hydroxylated α-cristobalite SiO$_{2}$(101) (single silanols, 4.9 OH/nm²), band of the Ge-O stretch of OH bonded to Ge (mixed with the Ge-O stretch of O bonded to Ge and Hf; the higher in wavenumber of 2 such; one mode per cell) at the reacting site after the step Ge-O-H* + Hf(NMe2)4 → Ge-O-Hf(NMe2)3* + HNMe2 (earlier: GeCl4 binds at O-H and loses Cl as HCl, then H2O replaces the grafted group's Cl with OH, releasing HCl (three times)), supercell cross-section 1.6 nm²; rev-vdW-DF2 (remark: such values missed their lab check in r2SCAN+rVV10; the product may have lower forms); harmonic wavenumber 723 cm⁻¹